crystal & space group & method & remark & result \\
\hline
(001)-oriented Y$_3$BiS$_6$ surface & C2/m, #12 & r2SCAN+rVV10 & - & semi-local DFT ionization potential (IP) 7.21 eV; electron affinity (semilocal DFT) 5.07 eV \\
Sc$_5$CoGa$_2$ & Pbam, #55 & r²SCAN & the magnetic order is undecided & largest atom-resolved magnetic moment 1.34 μB; saturation magnetization 0.00 T; spin polarization ratio at the Fermi energy (absolute value) 0.00 %; energy of the lowest non-ferromagnetic order relative to the ferromagnetic state -3 meV per magnetic atom \\
GaTeCl & Pnma, #62 & r2SCAN+rVV10 & - & magnetization M 0.00 μB/atom \\
Cd$_2$ZnBeSe$_4$ & Pmn2$_1$, #31 & r²SCAN & - & G 24 GPa; elastic modulus 63 GPa \\